At the HSE06 on r2SCAN geometries level, an O atom (bonded to 2 Ga and 1 Zn at 1.84 to 1.89 Å) in amorphous InGaZnO<sub>4</sub> with a low mass density of 5.24 g cm⁻³ (pristine, quenched model 4) (remark: such values missed their lab check; a learned potential made the glass) shows a ¹⁷O C_Q of 5.21 MHz.